Calculated properties

otherwise H-covered Si(001)-2×1 with rebonded SB steps, reaction AsCl3(g) → AsCl2* + Cl* (dissociative adsorption) at two neighbouring rebonded atoms at a step's foot (bare Si and bare Si), 4.73 nm² cell
functional: HSE06-D3(BJ)//r²SCAN+rVV10
remark: not checked against measurements
adsorption energy before reaction (negative if bound): -1.72 eV
reaction energy (from the separated reactants to the product): -3.53 eV